wurtzite gallium mononitride, vacancy–H defect pair (V_Ga–Hᵢ), charge +1, spin 3/2, about Cs symmetry, nucleus: Ga with 4 N at 1.93 to 1.94 Å, 1.94 Å from the atom with the most spin, mean of 2 alike, the lower in isotropic coupling's size of 2 such
functional: PBEsol on HSE06 geometries
remark: a state with opposed spins is lower; the ground state is unsure; the isotropic part lacks core polarization
⁶⁹Ga isotropic hyperfine coupling: -29.1 MHz
⁶⁹Ga anisotropic hyperfine parameter b (A∥ = a + 2b): -0.61 MHz

beta-Ga2O3 (space group C2/m), Al on Ga's site next to interstitial O, charge +1, spin 1/2, on the Ga site with 6 O at a mean 2.00 Å, about C1 symmetry, nucleus: Ga with 6 O at 1.91 to 2.09 Å, 2.91 Å from the atom with the most spin
functional: r2SCAN on HSE06 geometries
remark: the isotropic part lacks core polarization; in a test radical the isotropic part was over 25% off the all-electron value
⁶⁹Ga isotropic hyperfine coupling: -25.1 MHz
⁶⁹Ga anisotropic hyperfine parameter b (A∥ = a + 2b): -0.30 MHz